| formula | symmetry | system | theory | remark | result |
|---|---|---|---|---|---|
| hydroxylated m-ZrO2(-111) (2.3 terminal OH, 2.3 bridging OH, 2.3 H2O per nm²) | - | etch step *Zr + *OH + HI(g) → *Zr-I + H2O(g) (HI turning OH into H2O), in-plane cell area of 1.33 nm² | rev-vdW-DF2//r²SCAN+rVV10 | not checked against measurements | reaction energy (from the separated reactants to the separated products) -0.47 eV; reaction energy (from the separated reactants to the adsorbed products, before desorption) -1.52 eV; desorption energy of the gaseous product 1.05 eV |
| Al on Si's site with added H near the interface of nitrided SiO2 on 4H-SiC(11-20) | - | 2.1 Å into the 4H-SiC from interface 1 | r2SCAN | one site in one model; its depth differs with its charge; not checked against measurements | binding energy (positive if bound) relative to interstitial H 6.8 Å into the 4H-SiC (Fermi level at the VBM of 4H-SiC) 2.77 eV; binding energy (positive if bound) relative to interstitial H 6.8 Å into the 4H-SiC (Fermi level at mid-gap of 4H-SiC) 2.86 eV; binding energy (positive if bound) relative to interstitial H 6.8 Å into the 4H-SiC (Fermi level at the CBM of 4H-SiC) 0.42 eV |
| gallium zinc oxide (amorphous, 1 Ga per 5 Zn) | - | O atom (bonded to 1 Ga and 2 Zn; 2.86 Å from the defect) at an O vacancy holding one H (charge +1; as H on metal; the missing O was bonded to 1 Ga and 3 Zn; nearest metals Zn at 1.7 Å, Zn at 2.1 Å, Zn at 2.2 Å, Ga at 3.0 Å and Zn at 3.4 Å) | HSE06 on r²SCAN geometries | such values missed their lab check; a learned potential made the glass; the sign means little, as η is near 1 | quadrupole coupling C_Q of ¹⁷O 2.99 MHz |
| amorphous In-Ga-Zn oxide (In:Ga:Zn = 2:1:3) | - | O atom (bonded to 4 In; 3.93 Å from the defect) at an O vacancy with one H 2.6 Å away (charge -1; as H on metal; the missing O was bonded to 3 In and 1 Zn; the metals nearest to the vacant site are In at 1.8 Å, Zn at 2.3 Å, In at 2.3 Å, In at 2.6 Å and Zn at 2.8 Å) | LAK on r²SCAN geometries | such values missed their lab check; a learned potential made the glass; it may ionize in a larger cell; metals trap two of the electrons, and in HSE06 such forms are almost never as stable as charge +1 | quadrupole coupling C_Q of ¹⁷O -2.27 MHz |
| elementary step SiHCl3* → SiHCl2* + Cl* on NiSi2(111) (Si termination) with CH2CHCH2 pre-adsorbed at 5.2 per nm² | - | A = 1.15 nm² | harmonic transition-state theory on r²SCAN+rVV10//rev-vdW-DF2 | the same calculation in rev-vdW-DF2 missed its lab check on clean surfaces' barriers; the surface itself rearranges; the layer has a lower arrangement that the search missed; the search may have missed a lower arrangement of the layer; the barrier may be too low, as DFT didn't follow the whole path | log10 of the forward rate constant in s⁻¹ (200 °C) -13.6; log10 of the forward rate constant in s⁻¹ (300 °C) -9.0; log10 of the forward rate constant in s⁻¹ (400 °C) -5.8; log10 of the backward rate constant in s⁻¹ (300 °C, per site at unit coverages) -7.5 |
| Si0.5Ge0.5(100) (2×1) reconstruction with one Cl on each atom of the dimers | - | etch step Cl2(g) → Cl (held as an anion, near the surface but with no covalent bond to it) + Cl (on the site's own Ge and its neighbour Si), with the surface's Ge-Si (the named bond) parted (the first reaction of Cl2 near the Ge-Si dimer bond of (*Si)2(*SiCl)GeCl), near the site: one Si atom starts bonded to Cl at 2.04, Ge at 2.38, Ge at 2.39, Ge at 2.46 Å, 1.22 nm² cell | transition-state theory on r²SCAN+rVV10 | this method missed its lab check on barriers; another bond may react more easily; one random arrangement of the alloy | log10 of the rate of crossing the barrier in s⁻¹ (from the gas at 1 Torr, per free site, 25 °C) -3.9; log10 of the rate of crossing the barrier in s⁻¹ (from the gas at 1 Torr, per free site, 250 °C) -1.2; log10 of the rate of crossing the barrier in s⁻¹ (from the gas at 1 Torr, per free site, 600 °C) 0.4; log10 of the rate constant of crossing the barrier in s⁻¹ (from the adsorbed state, 25 °C) 2.8; log10 of the rate constant of crossing the barrier in s⁻¹ (from the adsorbed state, 250 °C) 6.7 |
| dissociation of adsorbed Ru(C2H5)Cl(CO)3 into adsorbed Ru(C2H4)Cl(CO)3 and H on the Al/Ru-terminated RuAl(110) surface | - | - | r²SCAN+rVV10//rev-vdW-DF2 | this method puts whole depositions too far uphill; a ligand is bound by another atom than usual; the slab's lower magnetic state isn't used | reaction energy (each species adsorbed separately) -0.49 eV |
| zircon (ZrSiO4) | - | B-for-O substitution (B_O) | HSE06 | a charge may not be stable; the host's gap may be too narrow | transition level above valence band (+3/+2) 3.71 eV; transition level below conduction band (+3/+2) 2.75 eV; transition level above valence band (+2/+1) 3.79 eV; transition level below conduction band (+2/+1) 2.66 eV |
| OH-terminated α-cristobalite SiO2(101) with 4.9 single Si-OH groups per nm² | - | band of the Si-O stretch of OH bonded to Si (mixed with the symmetric N-C stretch of CH3 bonded to N; one mode per cell) at the reacting site after the step O-H* + HfCp(NMe2)3 → O-Hf(NMe2)3* + CpH, simulation cell of 1.6 nm² | PBEsol | not checked against measurements; the product may have lower forms | infrared intensity (per cell, field normal to the surface) 26 km/mol |
| monoclinic hafnium dioxide | - | Nb-for-Hf substitution (Nb_Hf), minimum-energy configuration at every charge state | r2SCAN | not checked against measurements | transition level above valence band (0/-1) 3.75 eV; pressure coefficient of the transition level's height above the valence band (0/-1) 24 meV/GPa; pressure coefficient of the transition level's depth below the conduction band (0/-1) -19 meV/GPa |
| amorphous oxide with a metal composition of In:Ga:Zn = 4:1:1 | - | O atom (bonded to 2 In and 1 Ga at 1.82 to 2.22 Å), undefected host, quenched structure no. 7 | HSE06 on r²SCAN geometries | such values missed their lab check; a learned potential made the glass | quadrupole coupling C_Q of ¹⁷O 4.94 MHz |
| near-interface S–H complex (S on the Si site) in SiO2/Si(001) | - | Si side of interface 1, d = 4.0 Å | r2SCAN | one site in one model; this method missed its lab check | Si-H bond length (charge state +1) 1.474 Å; harmonic Si-H stretch wavenumber (charge state +1) 2268 cm-1; anharmonic Si-H stretch wavenumber (charge state +1) 2197 cm-1; harmonic Si-D stretch wavenumber (charge state +1) 1632 cm-1; anharmonic Si-D stretch wavenumber (charge state +1) 1595 cm-1 |
| Cl interstitial in amorphous In-Ga-Zn-O (In:Ga:Zn = 4:2:3) | - | averaged over sites | HISS | a learned potential made the glass; not checked against measurements; a lower hop is often missed; one hop doesn't show how mobile it is | lowest single-hop barrier (charge -1, Cl moves to another place) 1.23 eV |
| a single W adatom on Ru(0001) with Zr in a quarter of its top layer | - | - | r²SCAN+rVV10 | the added element's arrangement is assumed | distance to the nearest Ru atom (at the easiest hop's saddle) 2.19 Å; height above the clean surface's outermost atom (at the easiest hop's saddle) 1.42 Å; Bader charge (at the easiest hop's saddle) 0.04 e; magnitude of its Hirshfeld spin moment (at the easiest hop's saddle) 0.00 μB |
| Ge(111) with a full monolayer of atomic H in atop positions | - | ordered monolayer of the alkene C12H7F17 (Ge-H* + R-CH=CH2 → Ge-CH2CH2R*, R = 1H,1H,2H,2H-perfluorodecyl), 3.61 molecules per square nanometre, with 2 in the computational cell | r²SCAN+rVV10 on rev-vdW-DF2 geometries | not checked against measurements | reaction energy per molecule (from the uncoated surface and the gas, negative if favourable) -2.23 eV |
| Si2N2O-covered Si(001) | - | Si atom (bonded to 2 N at 1.74 to 1.76 Å and 2 Si at 2.29 to 2.43 Å; 1.0 Å from the defect's centre; 2.6 Å into the amorphous Si2N2O from the interface) at an N vacancy (charge -1; 3.2 Å into the amorphous Si2N2O from the interface) in a stack | PBEsol ΔSCF on HSE06 geometries | atoms' shifts narrowly missed their lab check; one small model of the interface; the frozen core made Si's shifts 12% too large in test molecules | core-level Si 2p binding-energy shift (relative to the same atom without the defect) -1.25 eV; initial-state part of the Si 2p shift (relative to the same atom without the defect) -0.94 eV; final-state (screening) part of the Si 2p shift (relative to the same atom without the defect) -0.31 eV |
| Ir(cod)(Cp)* → Ir(cyclo[CCHCHCHCH])(cod)* + H* on Ir(211) | - | cod: 1,5-cyclooctadiene | rev-vdW-DF2 | this method missed its lab check; an adsorbate's ring lies on the surface, and has nearly left its metal; the barrier may be far too high, as the path may not begin at the reactant's lowest pose; DFT didn't follow the whole path | activation barrier from the adsorbed reactant 1.17 eV |
| gas-phase dissociative electron attachment e⁻ + VCl3(OSiMe3) → VCl2(OSiMe3)⁻ + Cl | - | - | B2GP-PLYP-D3(BJ)//ωB97X-D3(BJ) | not checked against measurements | thermochemical threshold energy at 0 K 1.25 eV |
| cubic indium sesquioxide | - | Os-for-In substitution (Os_In), charge +2, spin 3/2, on the In site with 6 O at a mean 2.18 Å, about S6 symmetry, nucleus: In with 6 O at 2.11 to 2.24 Å, 3.86 Å from the atom with the most spin, mean of 6 alike | DD-PBE0 on HSE06 geometries | the isotropic part lacks core polarization | isotropic ¹¹⁵In hyperfine coupling a 9.31 MHz; axial ¹¹⁵In hyperfine coupling b (A∥ = a + 2b) 0.79 MHz |
| InGaZnO4 (amorphous, quench rate = 3 K/ps) | - | Zn atom (bonded to 5 O; 3.53 Å from the defect) at an O vacancy holding one H (charge +1; as H on metal; the missing O was bonded to 2 In and 2 Zn; nearest metals Zn at 1.9 Å, In at 2.0 Å, Zn at 2.3 Å, In at 2.4 Å and Ga at 3.4 Å) | r2SCAN | not checked against measurements; a learned potential made the glass; without the cell's charged background, about 0.2 eV higher per unit of positive charge; with the core hole its sign may differ | initial-state Zn 1s binding-energy shift (relative to its element's mean in the defect-free film) 0.13 eV; initial-state Zn 1s binding-energy shift (relative to the same atom without the defect) 0.28 eV |
| β-ZrF4(100) with one added ZrF4 unit | - | reaction ZrI4* → ZrI4(g) at the added Zr atom (originally bonded to 6 F), 1.54 nm² cell | rev-vdW-DF2//r²SCAN+rVV10 | not checked against measurements | desorption energy of the etch product 0.68 eV |
| clean monoclinic WO3(001) surface | - | etch step Br2(g) → Br (on 1 O) + Br (on 1 W) (Br2 breaking its Br-Br bond), cell area 1.08 nm² | r²SCAN+rVV10 | not checked against measurements | adsorption energy before reaction (negative if bound) -0.60 eV; reaction energy (from the separated reactants to the product) 0.61 eV |
| reaction TiCpCl3* + Si* → TiCpCl2* + SiCl* on Si-terminated TiSi(210) (axes b < c < a) | - | - | harmonic transition-state theory on r²SCAN+rVV10//rev-vdW-DF2 | the same calculation in rev-vdW-DF2 missed its lab check on barriers; the saddle is only one stage's, and another may be higher; DFT didn't follow the whole path | log10 of the forward rate constant in s⁻¹ (200 °C, per site at unit coverages) 5.4; log10 of the forward rate constant in s⁻¹ (300 °C, per site at unit coverages) 6.6; log10 of the forward rate constant in s⁻¹ (400 °C, per site at unit coverages) 7.5; log10 of the backward rate constant in s⁻¹ (300 °C, per site at unit coverages) 5.3 |
| solid Al2(NHtBu)2(NMe2)4 | - | molecular solid, P21/c, 2 f.u. per primitive cell | r²SCAN-D4//rev-vdW-DF2 | the same calculation in rev-vdW-DF2 missed its lab check on differences between like compounds; melting and decomposition are ignored; this method overstates metal-organics' vapor pressures, on average over tenfold | log10 of the vapor pressure in Pa (25 °C) -2.9; log10 of the vapor pressure in Pa (125 °C) 2.3; log10 of the vapor pressure in Pa (175 °C) 4.0; log10 of the vapor pressure in Pa (225 °C) 5.3; sublimation temperature at a vapor pressure of 1 Torr 394 K |
| c-boron nitride | - | N on the B site (N_B), charge -1, spin 1/2, about Cs symmetry, nucleus: B with 4 N at 1.51 to 1.59 Å, 1.51 Å from the atom with the most spin | r²SCAN on HSE06 geometries | in a test radical the isotropic part was over 25% off the all-electron value | isotropic ¹¹B hyperfine coupling a -7.29 MHz; axial ¹¹B hyperfine coupling b (A∥ = a + 2b) 2.16 MHz |
| the aqueous cleavage of the Sn-O bond of Sn(OH)3-OSn(OH)2CH3 (a cluster model of a tin-oxo resist) by H3PO4 | - | 3 further explicit waters, etchant at 1 mol/L, a path on which the metal first binds the new group | LC-ωPBE-D3(BJ)/SMD//B3LYP-D4 | this method missed its lab check; the change with temperature is unreliable; rough, as its top isn't a saddle; the metal has fewer neighbors than in many solids, so may react far more easily than its film; the metal may hold too few waters; ωB97M-V's barriers on metals are below measured ones; forms with a further bridge, which can be much lower, were left out | log10 of the Eyring rate per bond in s⁻¹ (80 °C, 1 mol/L of etchant) 6.4; log10 of the Eyring rate per bond in s⁻¹ (160 °C, 1 mol/L of etchant) 7.5 |
| metal-ferroelectric-metal stack of (111)-oriented Pca2_1 Hf0.5Zr0.5O2 and Rh(111) electrodes at zero bias | - | 6 cation planes thick, ordered alloy, fcc Rh strained to fit the film, abrupt single-domain model, polarization counted from cubic fluorite, with 1/2 O removed for each outermost cation at its top interface | TASK on r²SCAN+rVV10 geometries | not checked against measurements; such voltages were far off in lab checks, mostly with the wrong sign | built-in voltage (top electron barrier minus bottom, at zero displacement field) -0.26 V |
| interstitial hydrogen near the interface between Si3N4 and Si(111) | - | 2.4 Å deep in the Si from interface 1, bonds to 1 Si at charge +1 vs. 1 Si at charge -1 | TASK | one site in one model; one charge is only metastable; the same calculation in HSE06 missed its lab check | transition level above valence band of Si (+1/0) 1.38 eV; transition level above valence band of Si (+1/-1) 1.08 eV |
| fcc nickel | - | Au-vacancy complex (Au_Ni–V_Ni), at the lowest point of the migration energy curve | RPBE | this method missed its lab check | relaxation volume 3.6 Å³ |
| wurtzite aluminium nitride | P63mc | Mg-Si pair (Mg_Al–Si_Al), charge 0, atom: N with 1 Si at 1.73 Å, 2 Al at 1.89 to 1.91 Å and 1 Mg at 2.07 Å, 1.7 Å from the defect | r2SCAN | - | Bader charge of N (ground state) -2.35 e; change in the Bader charge of N (from the perfect crystal) 0.05 e |
| gas-phase ligand exchange Cu(iPr-amd) + Al(C2H5)3 → Cu(C2H5) + Al(iPr-amd)(C2H5)2 | - | iPr-amd: N,N'-diisopropylacetamidinate | ωB97X-D3(BJ) | - | reaction entropy at 298 K and 1 bar -18.1 J/(mol K); zero-point contribution to the reaction enthalpy 5.3 kJ/mol |
| amorphous oxide with a metal composition of In:Ga:Zn = 1:1:2 | - | O atom (bonded to 4 Zn; 3.61 Å from the defect) at an O vacancy holding one H (charge +1; as H on metal; the missing O was bonded to 1 In, 1 Ga and 2 Zn; nearest metals Ga at 1.8 Å, Zn at 2.2 Å, In at 2.5 Å, Zn at 2.9 Å and Ga at 3.2 Å) | LAK on r²SCAN geometries | such values missed their lab check; a learned potential made the glass | quadrupole coupling C_Q of ¹⁷O 2.95 MHz |